First-principles data

compound & symmetry & case & method & surface formation energy [J/m^2] \\
\hline
Ac$_3$Se$_4$ & I-43d & (321) facet & r²SCAN & 0.63 \\